Simulation summary

According to HSE, monoclinic Pb6Se3STe2 in C2 has a mixing energy relative to Pb3S2Te and Pb3Se2Te in the Immm structure of 1.284 meV/atom.